beta-carborundum, Si self-interstitial, 3C polytype, charge +2, spin 1, about C3v symmetry, nucleus: C with 4 Si at 1.87 to 1.91 Å, 4.74 Å from the atom with the most spin, mean of 6 alike by HSE06 (remark: the ground state is unsure; the cell is far too small for this state) → principal ¹³C hyperfine coupling constant of smallest magnitude 9.09 MHz, ¹³C hyperfine tensor eigenvalue with the second-largest absolute value 9.12 MHz, A(¹³C) principal value (largest in magnitude) 9.26 MHz, core contribution to A_iso(¹³C) 0.47 MHz
germanium (Ge), S–C defect pair (S_Ge–C_Ge), at the measured lattice, charge +1, spin 1/2, about C3v symmetry, nucleus: C with 3 Ge at 1.99 to 2.00 Å, part of the defect and with the most spin by HSE06 → principal ¹³C hyperfine coupling constant of smallest magnitude 47.8 MHz, ¹³C hyperfine tensor eigenvalue with the second-largest absolute value 47.8 MHz, A(¹³C) principal value (largest in magnitude) 223 MHz, core contribution to A_iso(¹³C) -71.3 MHz